TiTaSbO₆ in P-1, no. 2 was studied in r2SCANh, where its ε(0) equals 40.0.

Na₂BaGeTe₄ in I-42m, no. 121 was studied in HSE, where its ε(0) equals 13.4.

Ag₂MgSiS₄ in I-42m, no. 121 was studied in r2SCAN+rVV10, where its ε(0) equals 7.6.

Within r2SCANh, anatase-type ZrO₂ is found to have an ε(0) of 14.4. As measured, ZrO2 (phase not stated) has a static permittivity of 25 (gate dielectric).

Mg₂GaSbN₄ in Pmn2₁, no. 31 was studied in r²SCAN, where its ε(0) equals 9.1.

Within HSE, BaYInO₄ in Pca2₁, no. 29 is found to have an ε(0) of 17.8.

Within r²SCAN, CsK₂Sc(PO₄)₂ in P-3m1, no. 164 is found to have an ε(0) of 9.3.

antifluorite Mg₂Si was studied in r2SCANh, where its ε(0) equals 19.0. When it is measured, the static permittivity is 18.8.